Simulation summary

HfN4TaZr2 (space group P3m1), neutral nitrogen vacancy defect (next to 3 Hf and 3 Zr), 32-atom cell; r²SCAN+SOC; DOS within ~0.4 eV of EF 0.319 states/eV per atom